Calculated properties

| compound | symmetry | system | functional | result |
|---|---|---|---|---|
| Sc3SiB6 | #51 | - | DFT-r2SCAN | compression modulus 177 GPa |
| W4NiSi8P16 | #160 | no spin | r2SCAN+rVV10 | formation enthalpy -0.28 eV/atom |
| ZnGa7Al7PbAs16 | #5 | - | DFT-HSE06 | calculated VBM–CBM gap 1.21 eV |
| BaLa2Al2TiO9 | P3c1 | - | DFT-r2SCAN | volume per atom 11.5 A^3/atom |